DFT results

crystal	space group	case	theory	remark	avg. 1NN radial relaxation around the defect (+ outward, − inward) [Å]	maximum host-atom displacement [Å]
MoTlOI4	P1, #1	neutral I-on-Tl antisite, calculated in a cell of 28 atoms	r2SCAN+rVV10	not the ground state	0.063	0.212